DFT results

Crystal, Space group, Method, Result
monoclinic GaSnIrS2, "Cm, #8", r²SCAN, avg. Bader vol. (Ga) 14.4 Å3; avg. Bader vol. (Sn) 19.2 Å3; avg. Bader vol. (Ir) 21.1 Å3; avg. Bader vol. (S) 22.5 Å3
Mg3ZnAl3Ge2, P-62m, r²SCAN, avg. Bader vol. (Mg) 6.6 Å3; avg. Bader vol. (Zn) 28.0 Å3; avg. Bader vol. (Al) 13.5 Å3; avg. Bader vol. (Ge) 36.2 Å3
monoclinic CsYSnTe3, "P2_1/m, #11", r²SCAN+rVV10, avg. Bader vol. (Cs) 39.7 Å3; avg. Bader vol. (Y) 16.4 Å3; avg. Bader vol. (Sn) 27.5 Å3; avg. Bader vol. (Te) 49.3 Å3
orthorhombic Cd(NH3)2B6O10N2H6, "Fdd2, #43", r²SCAN+rVV10, avg. Bader vol. (Cd) 14.8 Å3; avg. Bader vol. (B) 1.3 Å3; avg. Bader vol. (O) 13.4 Å3; avg. Bader vol. (N) 14.2 Å3; avg. Bader vol. (H) 3.0 Å3
rhombohedral Ba3Mo2O9, "R-3c, #167", r²SCAN, avg. Bader vol. (Ba) 22.7 Å3; avg. Bader vol. (Mo) 8.6 Å3; avg. Bader vol. (O) 13.4 Å3
Ca5InGa4, P4/mmm, r²SCAN, avg. Bader vol. (Ca) 15.0 Å3; avg. Bader vol. (In) 39.3 Å3; avg. Bader vol. (Ga) 34.2 Å3
orthorhombic K2ZrSe3, "Cmcm, #63", r²SCAN+rVV10, avg. Bader vol. (K) 23.3 Å3; avg. Bader vol. (Zr) 14.9 Å3; avg. Bader vol. (Se) 43.1 Å3
monoclinic Ag2Br3, "C2/m, #12", r²SCAN+rVV10, avg. Bader vol. (Ag) 18.5 Å3; avg. Bader vol. (Br) 31.0 Å3
BiSc6Se3S2, C2/m, r²SCAN, avg. Bader vol. (Bi) 35.5 Å3; avg. Bader vol. (Sc) 11.6 Å3; avg. Bader vol. (Se) 30.1 Å3; avg. Bader vol. (S) 26.1 Å3
Mg2IrGa3, P63/mmc, r²SCAN, avg. Bader vol. (Mg) 6.2 Å3; avg. Bader vol. (Ir) 29.5 Å3; avg. Bader vol. (Ga) 18.7 Å3
ScPd7Au4, P-1, r²SCAN, avg. Bader vol. (Sc) 9.8 Å3; avg. Bader vol. (Pd) 16.0 Å3; avg. Bader vol. (Au) 17.6 Å3
Rb4Ru2OCl10, I4/mmm, r²SCAN+rVV10, avg. Bader vol. (Rb) 25.9 Å3; avg. Bader vol. (Ru) 12.3 Å3; avg. Bader vol. (O) 12.1 Å3; avg. Bader vol. (Cl) 29.4 Å3
tetragonal Hf4PdGa, "I422, #97", r²SCAN, avg. Bader vol. (Hf) 18.7 Å3; avg. Bader vol. (Pd) 22.2 Å3; avg. Bader vol. (Ga) 20.3 Å3
monoclinic DyMoO4F, "P2_1/c, #14", r²SCAN, avg. Bader vol. (Dy) 12.8 Å3; avg. Bader vol. (Mo) 10.2 Å3; avg. Bader vol. (O) 15.0 Å3; avg. Bader vol. (F) 13.9 Å3
Na2Ag2CdCl6, C2/m, r²SCAN, avg. Bader vol. (Na) 9.1 Å3; avg. Bader vol. (Ag) 19.8 Å3; avg. Bader vol. (Cd) 16.0 Å3; avg. Bader vol. (Cl) 29.9 Å3
hexagonal GdCo3Ga2, "P6/mmm, #191", r²SCAN, avg. Bader vol. (Gd) 16.9 Å3; avg. Bader vol. (Co) 14.1 Å3; avg. Bader vol. (Ga) 15.3 Å3